DFT results

In the lab, In0.5Ga0.5P (R3m) shows a band gap of 1.85 eV (CuPt-ordered, 298 K, ordered alloy, smallest gap observed). Calculations on CuPt-ordered In0.5Ga0.5P with r2SCANh yield a computed minimum direct energy gap of 1.60 eV, a density of 4.48 g/cc and an energy relative to the most stable decomposition products of 43 meV per atom. Calculations on monoclinic ordered K0.5Na0.5N3 in P2/m with PBE0 yield a computed minimum direct energy gap of 6.53 eV and a density of 1.77 g/cc. Experiment gives F3 Sc1 (Pm-3m) a density of 2.5 g/cm³. Calculations on hexagonal F3 Sc1 in P6/mmm with PBE0 yield a computed minimum direct energy gap of 9.94 eV, a density of 2.36 g/cc and an energy relative to the most stable decomposition products of 10 meV per atom. Calculations on triclinic Be1 F1 H1 in P-1 with r2SCAN yield a computed minimum direct energy gap of 6.64 eV. With r2SCAN, we obtain for tetragonal Ag1 B1 F5 in P4/n a computed minimum direct energy gap of 0.93 eV. Calculations on trigonal H4 La2 Te1 in P-3m1 with r2SCANh yield a computed minimum direct energy gap of 1.90 eV and a density of 5.87 g/cc. With HSE06, we obtain for orthorhombic perovskite CsSrCl3 a computed minimum direct energy gap of 6.70 eV. Calculations on triclinic C2 Li2 Mg1 O6 in P-1 with PBE0 yield a computed minimum direct energy gap of 8.45 eV, a density of 2.53 g/cc and an energy relative to the most stable decomposition products of 15 meV per atom. Calculations on orthorhombic Bi1 Cl3 in Cmcm with HSE06 yield a computed minimum direct energy gap of 3.88 eV. With HSE06, we obtain for NiSe2I2Br4 in P-1 a computed minimum direct energy gap of 2.26 eV. Calculations on delafossite LuAgO2 with HSE06 yield a computed minimum direct energy gap of 4.37 eV. With HSEsol, we obtain for tetragonal Mg1 Sn1 Te4 Tl2 in I-42m a computed minimum direct energy gap of 0.84 eV, a density of 6.97 g/cc and an energy relative to the most stable decomposition products of -20 meV per atom.